| crystal | symmetry | case | theory | remark | result |
|---|---|---|---|---|---|
| K3SeO4H | #215 | - | r²SCAN | - | lowest q = 0 optical phonon frequency ν_opt (minus sign if imaginary) 63.27 cm^-1; average high-frequency dielectric constant 2.397; zero-frequency electronic refractive index (directional average) 1.548; birefringence (n_e − n_o) 0.000 |
| Sn2SiS2Se4 | #156 | - | vdW-DF3-opt2 | doubtful: the gap is so narrow that the bands may be crossed or inverted | calculated energy gap 0.1 eV |
| RbNa2SbO4 | #121 | - | r²SCAN | - | lattice parameter along the a axis 5.951 Å; c lattice constant 7.658 Å; ρ 3.884 g/cm^3; average nearest-neighbor distance ⟨d_NN⟩ 2.121 Å; shortest Rb–neighbor distance in the first coordination shell 2.866 Å; maximum distance from Rb to its first-shell neighbors 3.160 Å |
| TaNiB | #63 | - | r²SCAN | - | formation energy per atom -0.6 eV per atom |
| BaMgHg2Al2 | P-3m1 | - | HSE06 | - | lowest q = 0 optical phonon frequency ν_opt (minus sign if imaginary) 33.68 cm^-1 |
| BePbZn2S4 | #121 | lattice fixed to that of BeHgZn2S4 | r²SCAN | without LO-TO splitting | highest phonon wavenumber at q = 0 (without LO–TO splitting) 575 cm^-1 |
| WMoRuPt | #47 | - | r2SCAN+SOC | - | calculated energy gap 0.0 eV |
| cubic inverse perovskite Ca3GeO | - | uniaxial strain ∥ [001]: +1.5% | LDA | - | total energy per atom referenced to zero strain 1.636 meV/atom; σ_uniaxial (tensile > 0) 1.874 GPa |